Simulation summary

We ran r2SCAN+D3(BJ)-ATM on the point defect V_S^0 in BaZnS2O8 (P-3) (simulation box of 36 atoms) and found that its net spin moment of the cell is 6 μB and its largest spin moment on one atom is 1.406 μB.
We ran DFT-PBEsol on MnSn4Se5 (I4) and found that its largest spin moment on one atom is 4.187 μB.
We ran DFT-PBEsol on MgCu2SiSe3Te (Cm) and found that its calculated smallest direct gap is 0.687 eV.
We ran DFT-r2SCAN on the point defect Te_i^0 in Pd2SbTe3 (P-3) (36-atom host supercell, chemical potentials taken from the elemental phases) (remark: doubtful) and found that its formation energy is 1.83 eV.
When the (0 0 1) Zr2BN surface (Cmcm) (6.4 Å thick film) is calculated with PET-OMat-S (machine-learned potential), the surface energy is 2.29 J/m².
When the (0001) Ir2CoAl4 surface (R-3m) (19.9 Å thick film) is calculated with DFT-PBEsol, the surface energy is 1.64 J/m².
When HfFeIrGa (F-43m) is calculated with DFT-HSE06, the calculated widest gap near the Fermi level is 1.111 eV and the calculated gap between filled and empty levels is 1.111 eV.
We ran DFT-HSE06 on Sc2PSe (R-3m) and found that its calculated band gap is 0.00 eV.